Computed values

Formula  Symmetry  System  Method  Remark  Result
anti-Ruddlesden–Popper Bi2Ca4O  -  Se incorporated on the Bi sublattice, 1 in every 10 substituted  optB88-vdW  doubtful: it includes the strain energy of another functional's geometry  substitution energy -0.66 eV
monoclinic IS2SbSr (010) surface  P21/m  10.5-Å-thick slab  HISS  -  electron affinity 3.15 eV
cubic cesium borohydride (CsBH4)  F-43m  (001) surface plane, 10.8-Å-thick slab  HISS  -  VBM depth below vacuum 7.84 eV
α-tin monoxide  -  P incorporated on the Sn sublattice, 1 in every 16 substituted  PET-OMAD-S (machine-learned potential)  doubtful: it includes the strain energy of another functional's geometry  substitution energy 1.01 eV